First-principles data

We ran r2SCAN with semicore states on a Ga atom (bonded to 5 O at 1.89 to 2.00 Å) in amorphous form of InGaZnO$_{4}$ (defect-free, quenched sample 1) (remark: such values missed their lab check; a learned potential made the glass; the sign means little, as η is near 1) and found that its C_Q (e²qQ/h) of ⁷¹Ga is 19.3 MHz.
When a Ga atom (bonded to 4 O at 1.79 to 1.89 Å) in amorphous form of Ga$_{2}$O$_{3}$ (defect-free, quenched sample 2) is calculated with HSE06 on r2SCAN geometries (remark: such values missed their lab check; a learned potential made the glass; the sign means little, as η is near 1), the C_Q (e²qQ/h) of ⁷¹Ga is 14.7 MHz.
When a Ga atom (bonded to 4 O; 2.32 Å from the defect) at interstitial H (charge +1; as a hydroxyl; nearest metals Ga at 2.3 Å, Ga at 2.4 Å, Ga at 2.6 Å, Zn at 2.7 Å and In at 2.7 Å) in amorphous oxide with a metal composition of In:Ga:Zn = 2:2:1 is calculated with LAK on r2SCAN geometries (remark: such values missed their lab check; a learned potential made the glass), the C_Q (e²qQ/h) of ⁷¹Ga is 19.2 MHz.
We ran HSE06 on r2SCAN geometries on a Ga atom (bonded to 4 O; 2.84 Å from the defect) at interstitial H (charge -1; as a hydroxyl; nearest metals Zn at 2.3 Å, Zn at 2.4 Å, In at 2.5 Å, Ga at 2.6 Å and Ga at 2.8 Å) in amorphous oxide with a metal composition of In:Ga:Zn = 1:1:2 (remark: such values missed their lab check; a learned potential made the glass; it may ionize in a larger cell; metals trap two of the electrons, and in HSE06 such forms are almost never as stable as charge +1) and found that its C_Q (e²qQ/h) of ⁷¹Ga is 16.8 MHz.